| compound | case | functional | remark | adsorption energy for molecular (undissociated) adsorption, negative if favorable [eV] |
|---|---|---|---|---|
| amorphous SiO2 with 4.1 OH per nm² | (1,3-cyclohexadiene)(p-cymene)ruthenium adsorbed on a full inhibitor layer of bis(dimethylamino)dimethylsilane (bound by SiMe2(NMe2)2 + H* → SiC4H12N* + C2H7N; 2.1 per nm²), less one molecule per cell,, 1.45 nm² cell | optB88-vdW//r2SCAN+rVV10 | not checked against measurements; one patch of a glass that a learned potential made; the reference layer relaxed to a lower form; the slab has a lower form | -1.30 |
| bare TiN(100) | MoF6 adsorbed on a full inhibitor layer of ethanol (bound by EtOH → C2H5O* + ½ H2; 6.7 per nm²), less one molecule per cell,, 1.78 nm² cell | r2SCAN+rVV10 | not checked against measurements | -4.56 |
| clean (0001) facet of Ru | HfI4 adsorbed on a full inhibitor layer of butylphosphonic acid (bound by BuPO3H2 → PC4H10O3* + ½ H2; 5.7 per nm²), 1.57 nm² surface unit cell | r2SCAN+rVV10 | not checked against measurements; the reference layer relaxed to a lower form | -0.53 |
| amorphous HfO₂ bearing 6.7 fluorine atoms per square nanometer | (dimethylamino)trimethylsilane adsorbed, 1.19 nm² surface unit cell | optB88-vdW//r2SCAN+rVV10 | not checked against measurements; one patch of a glass that a learned potential made; the slab has a lower form | -1.57 |
| bare W(110) | Mo(CO)6 adsorbed on a full inhibitor layer of butanal (bound by butanal → C4H7O* + ½ H2; 4.0 per nm²), less one molecule per cell,, 1.48 nm² cell | r2SCAN+rVV10 | not checked against measurements | -0.83 |
| a-Al₂O₃ with an OH site density of 7.2 sites/nm² | tricarbonyl(cycloheptatriene)molybdenum adsorbed on a full inhibitor layer of ethanol (bound by EtOH + OH* → C2H5O* + H2O; 5.4 per nm²), 1.11 nm² surface unit cell | optB88-vdW//r2SCAN+rVV10 | not checked against measurements; one patch of a glass that a learned potential made; the slab has a lower form | -0.86 |
| amorphous Si₃N₄ with surface densities of 4.3 NH₂ and 4.3 NH per nm² | bis(tert-butylimido)bis(dimethylamido)molybdenum adsorbed on a full inhibitor layer of acetic acid (bound by AcOH + NH2* → C2H3O2* + NH3; 4.3 per nm²), less one molecule per cell,, 1.16 nm² surface unit cell | r2SCAN+rVV10 | not checked against measurements; one patch of a glass that a learned potential made; the slab has a lower form | -0.99 |
| hydroxylated monoclinic ZrO2(-111), with 4.5 bridging OH per nm² | bis(ethylcyclopentadienyl)ruthenium adsorbed on a full inhibitor layer of acetylacetone (enol) (bound by Hacac + OH* → C5H7O2* + H2O; 3.0 per nm²), less one molecule per cell,, 1.33 nm² cell | rev-vdW-DF2//r2SCAN+rVV10 | not checked against measurements; the reference layer relaxed to a lower form | -0.74 |
| clean (110) facet of Mo | tricarbonyl(1,3-cyclohexadiene)ruthenium adsorbed, 1.12 nm² surface unit cell | RPBE//r2SCAN+rVV10 | not checked against measurements | -2.45 |
| clean (111) facet of Cu | (ethylcyclopentadienyl)(pyrrolyl)ruthenium adsorbed, 0.88 nm² surface unit cell | r2SCAN+rVV10 | a lower, reacted state exists; crowded by its periodic images | -1.60 |